DFT results

pristine p(2×2)-reconstructed Ge(100) with buckled dimers, C atom (bonded to H, 2 C and Mg; C-C 1.42 Å, C-Mg 2.33 Å; one of 5 alike) of intact adsorbed MgCp2, coverage = 0.78/nm2 / r2SCAN ΔSCF on r2SCAN+rVV10 geometries (remark: its lab check passed, but had no case like this; partly dissociated, with a bond stretched by over 18%) / core-level C 1s binding energy (from the vacuum level of the adsorbate-free surface, calibrated to one measured line): 289.24 eV
Si$_{0.5}$Ge$_{0.5}$(100) surface with OH bound to the Si atom and H to the Ge atom of each dimer, on alternating sides of the row, C atom (in C2H5Zn; bonded to 3 H and C) of the adsorbed product of the step O-H* + ZnEt2 → O-ZnEt* + C2H6, coverage = 0.82/nm2 / r2SCAN ΔSCF on r2SCAN+rVV10 geometries (remark: its lab check passed, but had no case like this; one random arrangement of the alloy; the product may have lower forms) / core-level C 1s binding energy (from the vacuum level of the adsorbate-free surface, calibrated to one measured line): 289.71 eV
hydroxylated (001) surface of anatase TiO$_2$ with 4.7 terminal OH groups per nm², C atom (in C12H21O2Ti; bonded to 3 C and Ti; one of 5 alike) of the adsorbed product of the step O-H* + Ti(C5Me5)(OMe)3 → O-Ti(C5Me5)(OMe)2* + MeOH, coverage = 0.78/nm2 / r2SCAN ΔSCF on r2SCAN+rVV10 geometries (remark: its lab check passed, but had no case like this; the real surface's full reconstruction is left out; the product may have lower forms) / core-level C 1s binding energy (from the vacuum level of the adsorbate-free surface, calibrated to one measured line): 289.78 eV
(111) face of TiN with NH filling all positions of the missing next nitrogen layer, C atom (in C4H10AlO; bonded to H, O and 2 C) of the adsorbed product of the step N-H* + AlMe2(OiPr) → N-AlMe(OiPr)* + CH4, coverage = 1.08/nm2 / RPBE ΔSCF on r2SCAN+rVV10 geometries (remark: its lab check passed, but had no case like this; an idealized termination; the product may have lower forms; the hole is probably overscreened in this small cell) / core-level C 1s binding energy (from the Fermi level, calibrated to one measured line): 287.29 eV
hydroxylated α-Al2O3(0001), with 15.3 bridging OH per nm², C atom (in C6H14AlO2; bonded to H, O and 2 C; one of 2 alike) of the adsorbed product of the step O-H* + Al(OiPr)3 → O-Al(OiPr)2* + iPrOH, coverage 0.73 per nm² / PBEsol ΔSCF on r2SCAN+rVV10 geometries (remark: its lab check passed, but had no case like this; the product may have lower forms) / core-level C 1s binding energy (from the vacuum level of the adsorbate-free surface, calibrated to one measured line): 290.24 eV
clean GaN(10$\bar{1}$0), C atom (in C2H5Al; bonded to 3 H and C) of reacted AlEt3 (split into C2H5Al (on Ga and N) and 2 × C2H5 (on Ga)), coverage = 1.01/nm2 / HSE06 ΔSCF on r2SCAN+rVV10 geometries (remark: its lab check passed, but had no case like this; other products may be lower) / core-level C 1s binding energy (from the vacuum level of the adsorbate-free surface, calibrated to one measured line): 290.16 eV
bare Cu(111), C atom (bonded to 2 H, N and C; one of 2 alike) of intact adsorbed HNEt2, coverage 1.14 per nm² / RPBE ΔSCF on r2SCAN+rVV10 geometries (remark: its lab check passed, but had no case like this; the hole is probably overscreened in this small cell) / core-level C 1s binding energy (from the Fermi level, calibrated to one measured line): 285.81 eV
bare (10$\bar{1}$0) facet of hexagonal wurtzite ZnO, C atom (in C3H9Si; bonded to 3 H and Si; C-Si 1.88 Å) of reacted SiMe3Cl (split into C3H9Si (on O) and Cl (on Zn)), coverage = 0.75/nm2 / HSE06 ΔSCF on r2SCAN+rVV10 geometries (remark: its lab check passed, but had no case like this; other products may be lower) / core-level C 1s binding energy (from the vacuum level of the adsorbate-free surface, calibrated to one measured line): 289.49 eV
a-SiO$_2$ capped with 2.1 trimethylsiloxy and 2.1 OH groups per nm², C atom (in C5H8O2; bonded to O and 2 C, and to C of the surface) of reacted acetylacetone (enol) (turned into C6H11O2 (with CH3 from the slab, on Si)), coverage = 0.69/nm2 / r2SCAN ΔSCF on r2SCAN+rVV10 geometries (remark: its lab check passed, but had no case like this; one small patch, and a learned potential made the glass; the surface is metastable, as it has a lower form; other products may be lower) / core-level C 1s binding energy (from the vacuum level of the adsorbate-free surface, calibrated to one measured line): 291.48 eV
pristine p(2×2)-reconstructed Si(100) with buckled dimers, C atom (bonded to N and 3 C) of intact adsorbed Ta(NtBu)(NEt2)3, coverage = 0.42/nm2 / PBEsol ΔSCF on r2SCAN+rVV10 geometries (remark: its lab check passed, but had no case like this; at best metastable, as a reacted form is lower) / core-level C 1s binding energy (from the vacuum level of the adsorbate-free surface, calibrated to one measured line): 291.33 eV
a-InGaZnO$_4$ functionalized with OH at 6.9 groups/nm², C atom (in C2H5Al; bonded to 2 H, C and Al) of the adsorbed product of the step O-H* + O-AlEt2* → (O)2AlEt* + C2H6 (earlier: AlEt3 monomer binds at O-H and loses Et as C2H6), coverage = 0.86/nm2 / PBEsol ΔSCF on r2SCAN+rVV10 geometries (remark: its lab check passed, but had no case like this; one small patch, and a learned potential made the glass; the surface is metastable, as it has a lower form; the product may have lower forms) / core-level C 1s binding energy (from the vacuum level of the adsorbate-free surface, calibrated to one measured line): 287.86 eV
bare a-HfO$_2$, C atom (in CH3O; bonded to 3 H and O) of reacted MeOH (split into CH3O (on Hf) and H (on O)), coverage = 0.84/nm2 / HSE06 ΔSCF on r2SCAN+rVV10 geometries (remark: its lab check passed, but had no case like this; one small patch, and a learned potential made the glass; other products may be lower) / core-level C 1s binding energy (from the vacuum level of the adsorbate-free surface, calibrated to one measured line): 291.07 eV
(0001) surface of ruthenium with every fcc hollow occupied by one hydrogen atom, C atom (in a molecule with no bond to the surface; bonded to 3 H and In; one of 3 alike) of intact adsorbed InMe3, coverage = 0.99/nm2 / RPBE ΔSCF on r2SCAN+rVV10 geometries (remark: its lab check passed, but had no case like this) / core-level C 1s binding energy (from the Fermi level, calibrated to one measured line): 282.74 eV
bare Mo(110), C atom (bonded to H and 2 C, and to Mo of the surface; one of 2 alike) of intact adsorbed CoCp2, coverage 0.89 per nm² / r2SCAN ΔSCF on r2SCAN+rVV10 geometries (remark: its lab check passed, but had no case like this; partly dissociated, with a bond stretched by over 18%) / core-level C 1s binding energy (from the Fermi level, calibrated to one measured line): 283.65 eV
bare Ir(111) slab, C atom (in C5H5Mg; bonded to H, 2 C and Mg; one of 5 alike) of reacted MgCp2 (split into C5H5Mg (on Ir) and C5H5 (on Ir)), coverage = 0.98/nm2 / RPBE ΔSCF on r2SCAN+rVV10 geometries (remark: its lab check passed, but had no case like this; other products may be lower; a charge-transfer final state, so the main line may lie higher) / core-level C 1s binding energy (from the Fermi level, calibrated to one measured line): 284.09 eV
a-Ta$_2$O$_5$ functionalized with OH at 4.7 groups/nm², C atom (in C4H10Al; bonded to 3 H and C; C-C 1.53 Å) of the adsorbed product of the step O-H* + AlEt3 → O-AlEt2* + C2H6, coverage = 0.79/nm2 / HSE06 ΔSCF on r2SCAN+rVV10 geometries (remark: its lab check passed, but had no case like this; one small patch, and a learned potential made the glass; the surface is metastable, as it has a lower form; the product may have lower forms) / core-level C 1s binding energy (from the vacuum level of the adsorbate-free surface, calibrated to one measured line): 289.22 eV